Calculated properties

rev-vdW-DF2 run on N2H4 on CH2CHCH2/Ir(111) at a precoverage of 2.9 CH2CHCH2/nm², supercell area of 1.03 nm² finished: shortest bond from adsorbate N to surface Ir = 2.14 Å, N-H bond length within the adsorbate = 1.03 Å, N-N bond length within the adsorbate = 1.45 Å